Simulation summary

## SrRh6SiAs3 in P-6m2, neutral native Rh interstitial, 33 atoms per supercell, pure elements as reference
mBEEF results
remark: doubtful: it includes the strain energy of another functional's geometry
formation enthalpy: 3.97 eV